Li6CuB4O10 (P-1)
functional: r2SCAN and HSE06
maximum polar LO phonon wavenumber: 1559 cm^-1

RbPbI3 (Pnma)
functional: r2SCAN and r2SCAN+rVV10
maximum polar LO phonon wavenumber: 124 cm^-1

K2B6H6 (Fm-3m)
functional: r2SCAN
maximum polar LO phonon wavenumber: 2558 cm^-1

BaTeS2 (Imm2)
functional: r2SCAN and r2SCAN+rVV10
maximum polar LO phonon wavenumber: 358 cm^-1

VPO4 (Pnma, No. 62)
functional: r2SCAN+U and HSE06
maximum polar LO phonon wavenumber: 1274 cm^-1

LiSiB6 (Cmce, No. 64)
functional: r2SCAN
maximum polar LO phonon wavenumber: 955 cm^-1

CaV4O8 (Cm, No. 8)
functional: r2SCAN+U and HSE06
maximum polar LO phonon wavenumber: 792 cm^-1

Y2Ag2Te3S (Cm)
functional: r2SCAN and r2SCAN+rVV10
maximum polar LO phonon wavenumber: 299 cm^-1

wurtzite GaAs (P63mc, No. 186)
functional: r2SCAN
maximum polar LO phonon wavenumber: 287 cm^-1
lab value: GaAs (phase not stated): zone-centre LO phonon = 294 cm⁻¹ (single crystal, 80 K, Raman scattering)

Tm2Sn2O7 (Fd-3m)
functional: r2SCAN
maximum polar LO phonon wavenumber: 711 cm^-1

BiRuS (P21/c, No. 14)
functional: r2SCAN
maximum polar LO phonon wavenumber: 392 cm^-1

LaInO3 (P63/mmc, No. 194)
functional: r2SCAN
maximum polar LO phonon wavenumber: 631 cm^-1

cubic perovskite CsMgF3
functional: r2SCAN
maximum polar LO phonon wavenumber: 436 cm^-1

Ca2Mg5Si8O22F2 (C2/m)
functional: r2SCAN
maximum polar LO phonon wavenumber: 1177 cm^-1

K2ReF8 (Pnma, No. 62)
functional: r2SCAN and HSE06
maximum polar LO phonon wavenumber: 649 cm^-1

antifluorite Ca2Sn
functional: r2SCAN
maximum polar LO phonon wavenumber: 182 cm^-1

MnFeV4O12 (C2)
functional: r2SCAN+U and HSE06
maximum polar LO phonon wavenumber: 1013 cm^-1

příbramite (CuSbSe2) (Pnma, No. 62)
functional: r2SCAN and r2SCAN+rVV10
maximum polar LO phonon wavenumber: 225 cm^-1

BiCoF6 (P-1, No. 2)
functional: r2SCAN+U and HSE06
maximum polar LO phonon wavenumber: 598 cm^-1

Bi2MgO4 (C2/m, No. 12)
functional: r2SCAN
maximum polar LO phonon wavenumber: 616 cm^-1

Ag6NiF8 (R-3)
functional: r2SCAN+U and HSE06
maximum polar LO phonon wavenumber: 425 cm^-1

Ba6TeSe3S2 (C2/m, No. 12)
functional: r2SCAN and r2SCAN+rVV10
maximum polar LO phonon wavenumber: 216 cm^-1

BaCu2O4 (I41/a)
functional: r2SCAN
maximum polar LO phonon wavenumber: 676 cm^-1

RbLiSO4 (P21/c, No. 14)
functional: r2SCAN
maximum polar LO phonon wavenumber: 1217 cm^-1

NaCa4(BO3)3 (Ama2, No. 40)
functional: r2SCAN
maximum polar LO phonon wavenumber: 1378 cm^-1

CsSr(N3)3 (C2/c)
functional: r2SCAN
maximum polar LO phonon wavenumber: 2239 cm^-1

perovskite NdTiO3
functional: r2SCAN+U and HSE06
maximum polar LO phonon wavenumber: 681 cm^-1

RbCd(NO2)3 (R3)
functional: r2SCAN
maximum polar LO phonon wavenumber: 1397 cm^-1

MgGaAlO4 (P4122)
functional: r2SCAN
maximum polar LO phonon wavenumber: 834 cm^-1

CsMo2O2(PO4)(P2O7) (P2/c, No. 13)
functional: r2SCAN+U and HSE06
maximum polar LO phonon wavenumber: 1264 cm^-1

6H-ZnSe (P63mc, No. 186)
functional: r2SCAN
maximum polar LO phonon wavenumber: 249 cm^-1
lab value: ZnSe (cubic, F-43m): zone-centre LO phonon = 7.6 THz, or 254 cm⁻¹

BaCaZnF6 (Imma, No. 74)
functional: r2SCAN
maximum polar LO phonon wavenumber: 481 cm^-1